Calculated properties

Formula  Space group  Case  Functional  d$_{min}$(Ti–Ti) [Å]  Closest Ti···Al contact [Å]  Closest Ti···Ni contact [Å]  d$_{min}$(Al–Al) [Å]  Closest Al···Ni contact [Å]  d$_{min}$(Ni–Ni) [Å]
AlNi  Pm$\bar{3}$m  Ti randomly substituted for Al, Al-site fraction 6%, overall site fraction 2.8/100  GGA-PBEsol  2.95  2.84  2.46  2.82  2.46  2.82